Computed values

Crystal, Space group, Method, Enthalpy of formation [eV per atom]
Ni3Rh, "P63/mmc, #194", r²SCAN, 0.0
Ruddlesden–Popper Sr3V2O7, -, HSE, -2.9